Formula  Symmetry  Theory  Remark  E$_f$ [eV/atom]
NiPt$_7$Si$_8$  Pm  LAK  doubtful: it includes the strain energy of another functional's geometry  -0.56